Computed values

Y2ZrPd3Al3 (Amm2, No. 38), (010) face by r2SCAN+rVV10 => surface energy 1.80 J/m²
W7Mo (R-3m), (01-15) surface by DFT (PBEsol) => surface energy 3.87 J/m²
C15 Laves phase CeIr2, (210) face by DFT (PBEsol) => surface energy 2.18 J/m²
Fe8Ga (I4/mmm, No. 139), (210) face by r2SCAN meta-GGA => surface energy 2.32 J/m²
Mn2V3O8 (C2/m), (100) surface by r2SCAN meta-GGA => surface energy 0.91 J/m²
In31TcTe16Se32 (Cm, No. 8), (001) face by r2SCAN+rVV10 (remark: may be polar) => surface energy 0.49 J/m²
Ta2Al3 (C2/m), (111) surface by r2SCAN meta-GGA => surface energy 1.85 J/m²
RbAg3Sb2 (C2/m, No. 12), (20-1) face by r2SCAN meta-GGA => surface energy 0.39 J/m²
Al4SiC4 (Pnma, No. 62), (101) face by r2SCAN meta-GGA => surface energy 2.09 J/m²
Be2Sn2AsP3 (C2, No. 5), (110) face by r2SCAN+rVV10 => surface energy 1.16 J/m²
HgCd4S5 (R3m, No. 160), (11-20) face by r2SCAN meta-GGA => surface energy 0.42 J/m²
Bi2Se3 (bismuth triselenide) (C2/m, No. 12), (001) face by r2SCAN+rVV10 => surface energy 0.15 J/m²